With r2SCAN meta-GGA, we obtain for TiNiSi-type MnCoSi a modulus of rigidity of 93.0 GPa, an E of 236 GPa, a Poisson's ratio of 0.27, a volumetric mass density of 6.55 g cm⁻³, a modulus of hydrostatic compression of 163 GPa and a universal anisotropic index of 0.34.
Calculations on orthorhombic TiTa<sub>2</sub>V<sub>2</sub>B<sub>6</sub> in Cmmm with r2SCAN meta-GGA yield an optical dielectric constant (real part, 633 nm) of 0.42 and an imaginary part of the dielectric function at 633 nm of 20.
With r2SCAN meta-GGA, we obtain for Co2TiMg in P4/mmm, tetragonal an elastic modulus c<sub>11</sub> of 217 GPa, an elastic modulus c<sub>12</sub> of 70.8 GPa, an elastic modulus c<sub>13</sub> of 49.4 GPa, an elastic modulus c<sub>33</sub> of 187 GPa, an elastic modulus c<sub>44</sub> of 68.2 GPa and an elastic modulus c<sub>66</sub> of 98.5 GPa.
Calculations on cubic Mg<sub>4</sub>Co<sub>7</sub>Sb<sub>6</sub> in Im-3m with r2SCAN meta-GGA yield a 3d-projected electron count per Co site in the occupied bands of 8.1, an occupied Co 3d band centre relative to E<sub>F</sub> of -1.66 eV, a 5s-projected electron count per Sb site in the occupied bands of 1.7, an occupied Sb 5s band centre relative to E<sub>F</sub> of -10.23 eV, a 5p-projected electron count per Sb site in the occupied bands of 3.9 and an occupied Sb 5p band centre relative to E<sub>F</sub> of -4.08 eV.
Calculations on Sr3CuNb2O9 in C2/m with HSE06 hybrid DFT yield a calculated minimum vertical gap between the valence and conduction bands of 4.14 eV.
Calculations on orthorhombic EuNb<sub>8</sub>O<sub>14</sub> in Pbam with HSE06 hybrid DFT yield a calculated energy band gap of 0.89 eV.
With r²SCAN+rVV10, we obtain for cubic Cs<sub>3</sub>Eu<sub>4</sub>Cl<sub>12</sub> in Im-3 a D(E<sub>F</sub>) of 0.89 per eV per atom.
Calculations on orthorhombic Ba<sub>2</sub>Cu<sub>3</sub>As<sub>4</sub> in Ibam with r2SCAN meta-GGA yield a heat of formation of -0.69 eV/atom.